Simulation summary

When a surface N atom (bonded to H and Si, and to Si of the adsorbate; donating an H bond to N; level with the adsorbate-free surface's top heavy atom) beside the adsorbed product of the step N-H* + Si2Cl6 → N-Si(SiCl3)Cl2* + HCl (SiCl3 = trichlorosilyl) on β-Si3N4(0001) surface with 6.0 NH2 and 6.0 NH groups per nm² (adsorbate coverage of 0.67 per nm²) is calculated with r2SCAN+rVV10 (remark: the product may have lower forms), the nitrogen–hydrogen bond length is 1.04 angstrom, the nitrogen–silicon bond length is 1.75 angstrom, the substrate–adsorbate bond distance d(N–Si) is 1.67 angstrom and the length of the hydrogen bond donated to nitrogen, measured between H and the acceptor is 1.82 angstrom.
When an N atom (in Cl3H3MoN2; bonded to 2 H and N; donating an H bond to O) of the adsorbed product of the step O-MoCl4* + N2H4 → O-MoCl3(NHNH2)* + HCl (earlier: MoCl5 binds at O-H and loses Cl as HCl) on (101)-oriented α-cristobalite SiO2 with a single-silanol surface concentration of 4.9 × 10¹⁴ cm⁻² (adsorbate coverage of 0.61 per nm²) is calculated with r2SCAN+rVV10 (remark: the product may have lower forms), the nitrogen–hydrogen bond length is 1.01 angstrom, the N–N bond length is 1.33 angstrom, the length of the hydrogen bond donated to oxygen, measured between H and the acceptor is 2.26 angstrom and the vertical offset Δz from the highest non-H atom of the pre-adsorption surface is 0.8 angstrom.
When an N atom (bonded to 2 H and N, and to Mo of the surface; one of 2 alike) of intact adsorbed N2H4 on Mo(110) with half a monolayer of O adsorbed at three-fold hollows in a (2×1) pattern (adsorbate coverage of 0.89 per nm²) is calculated with r2SCAN+rVV10, the nitrogen–hydrogen bond length is 1.02 angstrom, the N–N bond length is 1.46 angstrom, the N(adsorbate)-Mo(surface) bond distance is 2.34 angstrom and the vertical offset Δz from the highest non-H atom of the pre-adsorption surface is 1.1 angstrom.
We ran r2SCAN+rVV10 on an N atom (bonded to H and 2 Si, and to Al of the surface) of intact adsorbed SiMe3(NHSiMe3) on clean α-Al2O3(0001) surface (adsorbate coverage of 0.73 per nm²) and found that its nitrogen–hydrogen bond length is 1.03 angstrom, its smallest bonded N–Si distance is 1.82 angstrom, its largest bond length d(N–Si) is 1.84 angstrom, its N(adsorbate)-Al(surface) bond distance is 2.04 angstrom and its vertical offset Δz from the highest non-H atom of the pre-adsorption surface is 2.4 angstrom.
We ran r2SCAN+rVV10 on an N atom (in C6H6N; bonded to H and C, and to 3 Mg of the surface; donating 2 H bonds to O) of the adsorbed product of the step OH* + aniline → NHPh* + H2O on hydroxylated MgO(111) surface with 13.1 bridging OH groups per nm² (adsorbate coverage of 1.09 per nm²) (remark: the product may have lower forms) and found that its nitrogen–hydrogen bond length is 1.02 angstrom, its nitrogen–carbon bond length is 1.38 angstrom, its length of the shortest bond from nitrogen to surface magnesium is 2.25 angstrom, its distance from N to the farthest surface Mg atom bonded to it is 2.28 angstrom, its shortest donated H-bond distance d(H···O) is 2.11 angstrom and its vertical offset Δz from the highest non-H atom of the pre-adsorption surface is 0.4 angstrom.
When an N atom (bonded to 2 H and C, and to Ti of the surface) of intact adsorbed aniline on bare C54-TiSi2(001) (coverage 0.64 per nm²) is calculated with r2SCAN+rVV10 (remark: the thin slab distorts; the surface is metastable, as it has a lower form; a bond of the surface opens), the nitrogen–hydrogen bond length is 1.02 angstrom, the nitrogen–carbon bond length is 1.43 angstrom, the N(adsorbate)-Ti(surface) bond distance is 2.30 angstrom and the vertical offset Δz from the highest non-H atom of the pre-adsorption surface is 2.3 angstrom.
We ran r2SCAN+rVV10 on a surface N atom (bonded to H and Al, and to Si of the adsorbate; accepting an H bond from N, donating an H bond to N; 0.1 Å above the adsorbate-free surface's top heavy atom) beside the adsorbed product of the step N-H* + SiMe3(NMe2) → N-SiMe3* + HNMe2 on AlN(10-10) slab with each top Al terminated by a single NH2 and each top N by a single H (adsorbate coverage of 1.08 per nm²) (remark: the product may have lower forms) and found that its nitrogen–hydrogen bond length is 1.02 angstrom, its nitrogen–aluminum bond length is 1.84 angstrom, its substrate–adsorbate bond distance d(N–Si) is 1.73 angstrom, its length of the hydrogen bond accepted from nitrogen, measured between H and the acceptor is 2.30 angstrom and its length of the hydrogen bond donated to nitrogen, measured between H and the acceptor is 2.33 angstrom.
When an N atom (bonded to 2 H and C, and to Hf of the surface) of intact adsorbed (3-aminopropyl)triethoxysilane on hydroxylated monoclinic HfO2(-111) surface (2.3 terminal OH/nm², 2.3 bridging OH/nm²) (adsorbate coverage of 0.76 per nm²) is calculated with r2SCAN+rVV10 (remark: partly dissociated, with a bond stretched by over 18%; a bond of the surface opens), the nitrogen–hydrogen bond length is 1.02 angstrom, the nitrogen–carbon bond length is 1.48 angstrom, the N(adsorbate)-Hf(surface) bond distance is 2.35 angstrom and the vertical offset Δz from the highest non-H atom of the pre-adsorption surface is 0.7 angstrom.
We ran r2SCAN+rVV10 on an N atom (bonded to H, C and N; donating an H bond to O) of intact adsorbed 1,2,4-triazole on Ru(0001) surface with a 1/4 ML p(2×2) oxygen adlayer in hcp hollow sites (adsorbate coverage of 0.99 per nm²) and found that its nitrogen–hydrogen bond length is 1.03 angstrom, its nitrogen–carbon bond length is 1.33 angstrom, its N–N bond length is 1.35 angstrom, its length of the hydrogen bond donated to oxygen, measured between H and the acceptor is 1.75 angstrom and its vertical offset Δz from the highest non-H atom of the pre-adsorption surface is 1.8 angstrom.
When an N atom (bonded to 3 H, and to Ti of the surface) of intact adsorbed NH3 on clean TiN(100) slab (adsorbate coverage of 0.86 per nm²) is calculated with r2SCAN+rVV10, the nitrogen–hydrogen bond length is 1.01 angstrom, the N(adsorbate)-Ti(surface) bond distance is 2.28 angstrom and the vertical offset Δz from the highest non-H atom of the pre-adsorption surface is 2.2 angstrom.
We ran r2SCAN+rVV10 on an N atom (bonded to 2 H and N, and to Cu of the surface; one of 2 alike) of intact adsorbed N2H4 on Cu(111) (clean surface) (adsorbate coverage of 1.14 per nm²) and found that its nitrogen–hydrogen bond length is 1.02 angstrom, its N–N bond length is 1.45 angstrom, its N(adsorbate)-Cu(surface) bond distance is 2.15 angstrom and its vertical offset Δz from the highest non-H atom of the pre-adsorption surface is 2.1 angstrom.
We ran r2SCAN+rVV10 on an N atom (bonded to H and 2 C, and to Si of the surface) of intact adsorbed HNEt2 on clean Si(100)-p(2×2) with buckled dimers (adsorbate coverage of 0.85 per nm²) and found that its nitrogen–hydrogen bond length is 1.03 angstrom, its smallest bonded N–C distance is 1.50 angstrom, its largest bond length d(N–C) is 1.51 angstrom, its N(adsorbate)-Si(surface) bond distance is 1.93 angstrom and its vertical offset Δz from the highest non-H atom of the pre-adsorption surface is 1.4 angstrom.
We ran r2SCAN+rVV10 on an N atom (in C6H6N; bonded to H and C, and to Zn of the surface) of the adsorbed product of the step OH* + aniline → NHPh* + H2O on hydroxylated (0001) slab of wurtzite ZnO (bridging OH: 5.6 nm⁻²) (adsorbate coverage of 0.92 per nm²) (remark: the slab has an unscreened polarization field; the product may have lower forms) and found that its nitrogen–hydrogen bond length is 1.01 angstrom, its nitrogen–carbon bond length is 1.36 angstrom, its N(adsorbate)-Zn(surface) bond distance is 1.95 angstrom and its vertical offset Δz from the highest non-H atom of the pre-adsorption surface is 0.8 angstrom.
When an N atom (bonded to H and 2 C) of gaseous pyrrole (isolated gas-phase molecule) is calculated with r2SCAN+rVV10, the nitrogen–hydrogen bond length is 1.00 angstrom and the nitrogen–carbon bond length is 1.37 angstrom.
We ran r2SCAN+rVV10 on an N atom (bonded to H, C and N, and to Rh of the surface) of intact adsorbed benzotriazole on bare Rh(111) (coverage 1.01 per nm²) and found that its nitrogen–hydrogen bond length is 1.02 angstrom, its nitrogen–carbon bond length is 1.42 angstrom, its N–N bond length is 1.50 angstrom, its N(adsorbate)-Rh(surface) bond distance is 2.22 angstrom and its vertical offset Δz from the highest non-H atom of the pre-adsorption surface is 2.0 angstrom.